La₅Pt₂Bi₅ [P-3m1, #164] was studied in r2SCAN+D4, where its energy of formation equals -1.18 eV/atom.